Simulation summary

Formula & Case & Theory & Remark & Result \\
\hline
SiO2 on 4H-SiC(11-20) & Si atom (bonded to 4 C at 1.87 to 1.93 Å; 3.0 Å from the defect's centre; 3.8 Å into the 4H-SiC from the interface) at a Si vacancy (charge +1; spin moment 1 μB; 2.2 Å into the 4H-SiC from the interface) in a stack & PBEsol ΔSCF on HSE06 geometries & atoms' shifts narrowly missed their lab check; one small model of the interface; includes a wider rearrangement of the stack; atoms move off their sites; the frozen core made Si's shifts 12% too large in test molecules & initial-state Si 2p binding energy shift relative to the same atom in the defect-free structure 0.52 eV; core-hole screening contribution to the Si 2p shift with respect to the same atom in the absence of the defect -0.06 eV \\
SiO$_2$ on the Si$_3$N$_4$ substrate & Si atom (bonded to 4 N at 1.71 to 1.84 Å; 3.1 Å from the defect's centre; 6.9 Å into the amorphous Si3N4 from the other interface) at an N vacancy (charge -2; spin moment 1 μB; 4.6 Å into the amorphous Si3N4 from the interface) in a stack & PBEsol ΔSCF on HSE06 geometries & atoms' shifts narrowly missed their lab check; one small model of the interface; atoms move off their sites; the frozen core made Si's shifts 12% too large in test molecules & Si 2p binding energy shift due to initial-state effects, relative to the line averaged over the interior of the amorphous Si$_3$N$_4$ before the defect is introduced -0.66 eV; final-state contribution to the Si 2p core-level shift relative to the mean line inside defect-free amorphous Si$_3$N$_4$ -0.07 eV \\